Computed values

Calculations on LaScSb4 (space group Amm2) with DFT-PBE yield a mean atomic volume of 27.4 Å3/atom.